First-principles data

Crystal; Symmetry; System; Method; Result
C₂MgO₆Sr; R3̄; ε_biax = +2% in the (0001) plane; r2SCAN meta-GGA; "lowest zone-centre optic mode frequency (negative when imaginary) 87.18 cm⁻¹; orientationally averaged electronic relative permittivity εr,∞ 2.611; mean long-wavelength refractive index 1.616; optical birefringence (extraordinary minus ordinary) -0.176"
C₂STi₄Zn; P6̄m2; -; SevenNet-0 (machine-learned potential); lowest zone-centre optic mode frequency (negative when imaginary) 77.66 cm⁻¹